r²SCAN+U gives potassium sodium neptunium oxide (K<sub>4</sub>NaNp<sub>3</sub>O<sub>12</sub>) in I4/mmm a volume per atom of 15.7 Å³/atom.
DFT (r2SCAN) predicts that vanadium chromium germanide (VCr<sub>2</sub>Ge) in Ama2 has a mean V Bader volume of 10.5 Å³, a mean Cr Bader volume of 11.7 Å³ and a mean Ge Bader volume of 16.6 Å³.
r²SCAN+rVV10 gives dysprosium protactinium sulfide (DyPaS<sub>4</sub>) in P2/m a hole effective mass at 8° from [10−1] of 0.58 m₀, a b-axis hole mass m<sub>h</sub>,b of 1.3 m₀ and a hole effective mass at 15° from [101] of 2.6 m₀.
DFT (r2SCAN) predicts that magnesium palladium arsenide (Mg<sub>2</sub>Pd<sub>8</sub>As) in Immm has a ΔH<sub>f</sub> of -0.45 eV per atom.
DFT (r2SCAN) gives lead niobium sulfide (PbNb<sub>3</sub>S<sub>6</sub>) in P6<sub>3</sub>/mcm a 6s-projected electron count per Pb site in the occupied bands of 1.9, a normalized first moment of the occupied Pb 6s projected density of states about E<sub>F</sub> of -7.80 eV, a 6p-projected electron count per Pb site in the occupied bands of 1.4, a 4d-projected electron count per Nb site in the occupied bands of 4.1, a 3p-projected electron count per S site in the occupied bands of 4.5 and a normalized first moment of the occupied S 3p projected density of states about E<sub>F</sub> of -3.60 eV.
DFT (r2SCAN) predicts that copper osmium fluoride (CuOsF<sub>6</sub>) in R-3 has a Cu-site μ<sub>spin</sub> magnitude (incl. SOC) of 0.46 μ_B, an Os-site μ<sub>spin</sub> magnitude (incl. SOC) of 1.16 μ_B and a net spin magnetisation including spin-orbit coupling of 2.90 μB per formula unit.
r²SCAN+U predicts that Na2UV2O6 in C2/m has a closest V–O contact distance of 2.07 Å, a closest U–O contact distance of 2.16 Å and a closest Na–O contact distance of 2.32 Å.
DFT (r2SCAN) gives La2Y2In in R-3m a Drude plasma frequency of 2.78 eV, an RMS Fermi velocity of 3.32 ×10⁵ m/s, an interconnect figure of merit ρλ of 22.4 ×10⁻¹⁶ Ω m², an ω<sub>p</sub>,min of 2.07 eV, an ω<sub>p</sub>,max of 3.07 eV and a ρλ product along the best axis of 18.8 ×10⁻¹⁶ Ω m².
DFT (r2SCAN) predicts that Ca2Al2Ge3 in C2/m has a volume per atom of 22.7 Å³/atom.
r²SCAN+U predicts that V5O12 in C2 has a distance to the convex hull of 109 meV/atom and a crystal density of 3.79 g cm⁻³.
r²SCAN+U gives AgMo3O6(PO4)2 in P21/m a compression modulus of 65 GPa.
r²SCAN+U predicts that KMn(HCO<sub>2</sub>)<sub>3</sub> in C2/c has an electron effective mass of 8.90 m₀.